Calculated properties

amorphous InGaZnO$_{4}$, In atom (bonded to 5 O; to 6 O without the defect; 2.45 Å from the defect) at an O vacancy holding one H (charge +1; as H on metal; the missing O was bonded to 1 In, 1 Ga and 1 Zn; nearest metals Zn at 2.0 Å, Ga at 2.0 Å, In at 2.5 Å, Ga at 2.7 Å and Ga at 3.1 Å) by r²SCAN (remark: not checked against measurements; a learned potential made the glass; without the cell's charged background, about 0.2 eV higher per unit of positive charge; with the core hole its sign may differ) → In 1s XPS binding energy shift (initial-state approximation) referenced to the mean of all In sites in the defect-free film 0.45 eV, initial-state ΔBE(In 1s) vs. the same atom without the defect 0.41 eV
amorphous In-Ga-Zn oxide (In:Ga:Zn = 2:1:2), In atom (neighbours O at 2.06, 2.08, 2.13, 2.20 and 2.28 Å; nearest metal Zn at 3.10 Å; 2.53 Å from the defect) at interstitial H (charge +1; as a hydroxyl; nearest metals In at 2.5 Å, Zn at 2.7 Å, In at 2.8 Å, Ga at 2.9 Å and In at 3.1 Å) by r²SCAN (remark: not checked against measurements; a learned potential made the glass; without the cell's charged background, about 0.2 eV higher per unit of positive charge; with the core hole its sign may differ) → In 1s XPS binding energy shift (initial-state approximation) referenced to the mean of all In sites in the defect-free film 0.40 eV, initial-state ΔBE(In 1s) vs. the same atom without the defect 0.19 eV
amorphous oxide of In and Ga in the atomic ratio 3:1, In atom (bonded to 5 O; to 6 O without the defect; 2.41 Å from the defect) at an O vacancy (charge +2; the missing O was bonded to 3 In and 1 Ga; nearest metals In at 2.4 Å, In at 2.4 Å, In at 2.7 Å, Ga at 3.0 Å and Ga at 3.5 Å) by r²SCAN (remark: not checked against measurements; a learned potential made the glass; includes a lasting rearrangement of the glass; without the cell's charged background, about 0.2 eV higher per unit of positive charge; with the core hole its sign may differ) → In 1s XPS binding energy shift (initial-state approximation) referenced to the mean of all In sites in the defect-free film 0.14 eV, initial-state ΔBE(In 1s) vs. the same atom without the defect -0.14 eV
amorphous In-Ga-Zn oxide (In:Ga:Zn = 10:1:1), In atom (bonded to 5 O; 2.95 Å from the defect) at an O vacancy (charge 0; the missing O was bonded to 3 In; nearest metals In at 2.0 Å, In at 2.1 Å, In at 2.3 Å, In at 2.9 Å and Zn at 3.2 Å) by r²SCAN (remark: not checked against measurements; a learned potential made the glass; it may ionize in a larger cell; with the core hole its sign may differ) → In 1s XPS binding energy shift (initial-state approximation) referenced to the mean of all In sites in the defect-free film 0.23 eV, initial-state ΔBE(In 1s) vs. the same atom without the defect 0.06 eV
amorphous In$_{2}$O$_{3}$, In atom (bonded to 5 O; 3.87 Å from the defect) at an O vacancy (charge +2; the missing O was bonded to 4 In; nearest metals In at 2.2 Å, In at 2.5 Å, In at 2.9 Å, In at 3.0 Å and In at 3.6 Å) by r²SCAN (remark: not checked against measurements; a learned potential made the glass; without the cell's charged background, about 0.2 eV higher per unit of positive charge; with the core hole its sign may differ) → In 1s XPS binding energy shift (initial-state approximation) referenced to the mean of all In sites in the defect-free film 0.22 eV, initial-state ΔBE(In 1s) vs. the same atom without the defect 0.21 eV
In-Ga-Zn oxide (amorphous, 4:1:1 metal atomic ratio), In atom (bonded to 5 O; to 6 O without the defect; 2.56 Å from the defect) at interstitial H (charge +1; as a hydroxyl; nearest metals Ga at 2.4 Å, In at 2.6 Å, In at 2.6 Å, In at 2.9 Å and Ga at 3.2 Å) by r²SCAN (remark: not checked against measurements; a learned potential made the glass; without the cell's charged background, about 0.2 eV higher per unit of positive charge; with the core hole its sign may differ) → In 1s XPS binding energy shift (initial-state approximation) referenced to the mean of all In sites in the defect-free film 0.45 eV, initial-state ΔBE(In 1s) vs. the same atom without the defect 0.22 eV
amorphous In-Ga-Zn oxide (In:Ga:Zn = 3:1:2), In atom (with a share of the trapped electrons; neighbours O at 2.24, 2.26, 2.29, 2.30 and 2.34 Å; nearest metal Ga at 2.61 Å; 2.34 Å from the defect) at interstitial H (charge -1; as a hydroxyl; nearest metals In at 2.3 Å, In at 2.4 Å, In at 2.4 Å, In at 2.8 Å and In at 2.9 Å) by r²SCAN (remark: not checked against measurements; a learned potential made the glass; it may ionize in a larger cell; metals trap two of the electrons, and in HSE06 such forms are almost never as stable as charge +1; without the cell's charged background, about 0.2 eV higher per unit of positive charge; with the core hole its sign may differ) → In 1s XPS binding energy shift (initial-state approximation) referenced to the mean of all In sites in the defect-free film 0.29 eV, initial-state ΔBE(In 1s) vs. the same atom without the defect 0.29 eV
amorphous oxide of In and Ga in the atomic ratio 1:1, In atom (neighbours O at 2.00, 2.02, 2.10 and 2.14 Å; nearest metal In at 3.19 Å), sample 4, generated by quenching, no defect introduced by r²SCAN (remark: not checked against measurements; a learned potential made the glass) → In 1s XPS binding energy shift (initial-state approximation) referenced to the mean of all In sites in the defect-free film -0.49 eV
amorphous oxide of In and Zn in the atomic ratio 1:1, In atom (bonded to 5 O; 3.92 Å from the defect) at an O vacancy holding one H (charge -1; as H on metal; the missing O was bonded to 2 In and 1 Zn; nearest metals In at 1.6 Å, In at 1.8 Å, Zn at 2.3 Å, In at 3.2 Å and In at 3.3 Å) by r²SCAN (remark: not checked against measurements; a learned potential made the glass; the structure isn't a minimum in HSE06; it may ionize in a larger cell; metals trap two of the electrons, and in HSE06 such forms are almost never as stable as charge +1; without the cell's charged background, about 0.2 eV higher per unit of positive charge; with the core hole its sign may differ) → In 1s XPS binding energy shift (initial-state approximation) referenced to the mean of all In sites in the defect-free film -0.20 eV, initial-state ΔBE(In 1s) vs. the same atom without the defect 0.04 eV
amorphous In-Ga-Zn oxide (In:Ga:Zn = 5:1:3), In atom (bonded to 5 O; to 6 O without the defect; 2.47 Å from the defect) at an O vacancy (charge +2; the missing O was bonded to 3 In and 1 Zn; nearest metals Zn at 2.1 Å, In at 2.5 Å, In at 2.8 Å, In at 2.9 Å and Zn at 3.2 Å) by r²SCAN (remark: not checked against measurements; a learned potential made the glass; includes a lasting rearrangement of the glass; without the cell's charged background, about 0.2 eV higher per unit of positive charge; with the core hole its sign may differ) → In 1s XPS binding energy shift (initial-state approximation) referenced to the mean of all In sites in the defect-free film 0.40 eV, initial-state ΔBE(In 1s) vs. the same atom without the defect 0.29 eV
amorphous In-Ga-Zn oxide (In:Ga:Zn = 1:1:2), In atom (bonded to 5 O; 2.12 Å from the defect) at an O vacancy (charge +2; the missing O was bonded to 1 In and 3 Zn; nearest metals In at 2.1 Å, Zn at 2.3 Å, Zn at 2.5 Å, Zn at 2.8 Å and Ga at 3.4 Å) by r²SCAN (remark: not checked against measurements; a learned potential made the glass; without the cell's charged background, about 0.2 eV higher per unit of positive charge; with the core hole its sign may differ) → In 1s XPS binding energy shift (initial-state approximation) referenced to the mean of all In sites in the defect-free film 0.39 eV, initial-state ΔBE(In 1s) vs. the same atom without the defect 0.39 eV
In-Ga-Zn oxide (amorphous, 2:1:1 metal atomic ratio), In atom (bonded to 5 O; 3.93 Å from the defect) at an O vacancy (charge 0; the missing O was bonded to 1 In, 1 Ga and 1 Zn; nearest metals Ga at 1.5 Å, In at 1.9 Å, Zn at 2.5 Å, Ga at 3.4 Å and Zn at 3.5 Å) by r²SCAN (remark: not checked against measurements; a learned potential made the glass; with the core hole its sign may differ) → In 1s XPS binding energy shift (initial-state approximation) referenced to the mean of all In sites in the defect-free film -0.05 eV, initial-state ΔBE(In 1s) vs. the same atom without the defect -0.05 eV
amorphous In-Ga-Zn oxide (In:Ga:Zn = 1:4:1), In atom (bonded to 6 O; to 5 O without the defect; 2.92 Å from the defect) at interstitial H (charge -1; as a hydroxyl; nearest metals Ga at 2.4 Å, Ga at 2.5 Å, In at 2.6 Å, Ga at 2.7 Å and In at 2.9 Å) by r²SCAN (remark: not checked against measurements; a learned potential made the glass; metals trap two of the electrons, and in HSE06 such forms are almost never as stable as charge +1; includes a lasting rearrangement of the glass; without the cell's charged background, about 0.2 eV higher per unit of positive charge; with the core hole its sign may differ) → In 1s XPS binding energy shift (initial-state approximation) referenced to the mean of all In sites in the defect-free film -0.19 eV, initial-state ΔBE(In 1s) vs. the same atom without the defect 0.07 eV